DFT results

When the reaction Ta(CH3)3Cl2* → Ta(CH2)(CH3)2Cl2* + H* on Al-terminated Al3Ta(110) precovered with 5.0 C2H5 per nm² (1.4 nm² cell) is calculated with r2SCAN+rVV10//rev-vdW-DF2 (remark: the same calculation in rev-vdW-DF2 missed its lab check on clean surfaces' barriers; the layer rearranges into a higher form than its reference, and a lower one may exist; a lower path may have been missed), the activation energy from the adsorbed reactant is 1.99 eV and the ETS relative to the gas-phase reactant is 1.52 eV.

When the Ni_Y defect in cubic Y2O3 [Ia-3, #206] (charge 0, spin 1/2, on the Y site with 6 O at a mean 2.28 Å, about Ci symmetry, nucleus: Y with 6 O at 2.24 to 2.33 Å, 3.96 Å from the atom with the most spin, mean of 2 alike) is calculated with r2SCAN on HSE06 geometries (remark: hardly checked against measurements for such a metal; the isotropic part lacks core polarization), the isotropic hyperfine constant a of yttrium-89 is 0.91 MHz and the ⁸⁹Y dipolar hyperfine coupling constant T (A∥ = A_iso + 2T) is 0.29 MHz.